{"compound": "a 3-atom Zn cluster on bare monoclinic HfO2(-111)", "system": "unreacted with the surface", "method": "r2SCAN+rVV10", "remark": "this method missed its lab check", "energy of the heaped or upright form less the flat-lying form [eV]": 0.70}
{"compound": "otherwise hydrogen-saturated 2×1 germanium (001) surface", "system": "band of the umbrella of GeH3 bonded to Ge (one mode per cell) at the reacting site before the step GeH3* → GeH* + H2(g) (at the two atoms of one dimer (Ge-GeH3 and Ge-H)), 2.6 nm² supercell", "method": "r2SCAN+rVV10", "remark": "not checked against measurements; this method's intensities are noisy on Si and Ge, and weak ones by twofold or more", "infrared band strength per cell for out-of-plane polarisation [km/mol]": 120}
{"compound": "the reaction CH3C(C)C(C)CHCHCC* + O* → CH2C(C)C(C)CHCHCC* + OH* on Ru(0001)", "method": "harmonic transition-state theory on r2SCAN+rVV10//rev-vdW-DF2", "remark": "the same calculation in rev-vdW-DF2 missed its lab check on barriers", "200 °C forward rate constant per site at unit coverages, log10(k/s⁻¹)": -0.6, "300 °C forward rate constant per site at unit coverages, log10(k/s⁻¹)": 1.7, "400 °C forward rate constant per site at unit coverages, log10(k/s⁻¹)": 3.4, "log10 k_b (s⁻¹ per site, unit coverages) at 300 °C": 6.4}
{"compound": "gas-phase dissociation GeH3Ph → GeH2Ph + H", "method": "ωB97M-V//ωB97X-D3(BJ)", "remark": "not checked against measurements", "bond strength (BDE, 0 K) [eV]": 3.49}
{"compound": "gas-phase reaction Hf(NEt2)(OMe)3 → Hf(NHEt)(OMe)3 + C2H4", "method": "CCSD(T)//PBE0-D3(BJ)", "remark": "not checked against measurements", "enthalpy change of the reaction at 298 K [kJ/mol]": 74.7}
{"compound": "KAu4Sn6", "space_group": "Fddd", "system": "r2SCAN structure, axes a < b < c", "method": "r2SCAN with spin–orbit coupling + Boltzmann transport with a constant mean free path", "remark": "the same calculation in r2SCAN missed its lab check; so anisotropic that a polycrystal's value can lie far from the mean", "effective carrier density derived from the magnitude of the averaged Hall coefficient at 295 K [×10²² cm⁻³]": 0.708, "μ_H(295 K) per nm of mean free path [cm2/V·s]": 3.06}
{"compound": "HI adsorbed on Si-terminated ZrSi2(021) (axes c < a < b)", "method": "optB88-vdW//rev-vdW-DF2", "remark": "the same calculation in rev-vdW-DF2 missed its lab check", "E_ads (negative if bound) [eV]": -0.50}
{"compound": "capture of a free electron by vapor-phase AuCl(N2) with dissociation to AuCl⁻ + N2", "method": "PBE0-D3(BJ)//ωB97X-D3(BJ)", "remark": "not checked against measurements", "thermochemical threshold at 0 K [eV]": -0.82}
{"compound": "gas-phase dissociation SiBr(OMe) → SiBr + OCH3", "method": "PBE0-D3(BJ)//ωB97X-D3(BJ)", "remark": "not checked against measurements", "bond strength (BDE, 0 K) [eV]": 4.51}
{"compound": "Zr–Ba pair (neutral atoms, isolated)", "system": "lowest electronic state found, relative to the separated-atom limit", "method": "scalar-relativistic ωB97M-V", "remark": "not checked against measurements", "V(r = 2.4 Å) [eV]": 0.159, "V(r = 2.6 Å) [eV]": -0.187}
{"compound": "amorphous Ga-Zn-O with Ga:Zn = 1:1", "system": "O atom (neighbours Ga at 1.88 Å (which has 4 O), Ga at 1.91 Å (4 O), Zn at 2.13 Å (4 O), Zn at 2.28 Å (4 O); 2.75 Å from the defect) at interstitial H (charge -1; as H on metal; nearest metals Zn at 1.6 Å, Ga at 2.6 Å, Zn at 2.6 Å, Zn at 3.0 Å and Ga at 3.1 Å)", "method": "HSE06 on r2SCAN geometries", "remark": "such values missed their lab check; a learned potential made the glass; usually not the lowest form at this charge; the sign means little, as η is near 1", "C_Q (e²qQ/h) of ¹⁷O [MHz]": -3.64, "EFG tensor asymmetry": 0.96}
{"compound": "pristine AlN (10-10) facet", "system": "C atom (bonded to 2 H, C and S) of intact adsorbed EtSH, θ = 1.08 nm⁻²", "method": "HSE06 ΔSCF on r2SCAN+rVV10 geometries", "remark": "not checked against measurements; at best metastable, as a reacted form is lower", "core-level C 1s binding-energy shift (relative to C bonded to 2 H, C and S in gaseous EtSH) [eV]": -0.47}